Computed values

[transition-state theory on rev-vdW-DF2//r2SCAN+rVV10] β-Si3N4(0001) at a coverage of 6.0 F nm⁻² plus 6.0 NH nm⁻², ligand transfer F* + In(CH3)3 → CH3* + InF(CH3)2, which hands CH3 to a top Si atom (originally bonded to 3 N and 1 F), 1.50 nm² cell (remark: r2SCAN+rVV10 missed its lab check on barriers; a higher saddle may lie on the way): common logarithm of the reaction frequency per free site in s⁻¹ at 150 °C, gas supplied at 1 Torr = -17.8, common logarithm of the reaction frequency per free site in s⁻¹ at 250 °C, gas supplied at 1 Torr = -14.7, common logarithm of the reaction frequency per free site in s⁻¹ at 350 °C, gas supplied at 1 Torr = -12.5, log10(k/s⁻¹) from the adsorbed state at 150 °C = -10.1, log10(k/s⁻¹) from the adsorbed state at 250 °C = -6.1, log10(k/s⁻¹) from the adsorbed state at 350 °C = -3.3
[transition-state theory on rev-vdW-DF2//r2SCAN+rVV10] bare Ni(111), etch step HF(g) → F (on 3 Ni) + H (on 3 Ni) (HF breaking its H-F bond), 0.83 nm² cell (remark: not checked against measurements): common logarithm of the reaction frequency per free site in s⁻¹ at 25 °C, gas supplied at 1 Torr = -1.2, common logarithm of the reaction frequency per free site in s⁻¹ at 250 °C, gas supplied at 1 Torr = 0.8, common logarithm of the reaction frequency per free site in s⁻¹ at 600 °C, gas supplied at 1 Torr = 2.0, log10(k/s⁻¹) from the adsorbed state at 25 °C = 5.9